Calculated properties

Within HSE06, an unsaturated Si bond (backing atoms Ge, Ge, O) in the vicinity of the boundary between HfO2/SiO2 and Si0.75Ge0.25(001) constrained to the Si in-plane lattice parameter (0.4 Å into the Si0.75Ge0.25 from interface 4, the lower (001) face of Si0.75Ge0.25 against SiO2, total charge 0, reaction: Si-H + H2O → Si-OH + H2) (remark: one path at one site in one model; the molecule starts bonded to another atom; not checked against measurements) is found to have an energy of the initial state with respect to a lone neutral passivated site and a free H2O molecule of -1.16 eV.
Within HSE06, silicon dangling bond with two Si neighbors and one O neighbor, near the interface between Si(001) and SiO2 (1.2 Å into the Si from interface 1, total charge 0, reaction: Si-H + H2O → Si-OH + H2) (remark: one path at one site in one model; not checked against measurements) is found to have an energy of the initial state with respect to a lone neutral passivated site and a free H2O molecule of -0.32 eV and a saddle-point energy measured from the neutral passivated site and a gas-phase H2O molecule at infinite separation of 1.06 eV.